| formula | space group | system | theory | surface energy σ [J m-2] |
|---|---|---|---|---|
| Y3Ag2Al | P4/mmm | (110) surface, 5.0 Å film | PET-OMAD-S (machine-learned potential) | 1.00 |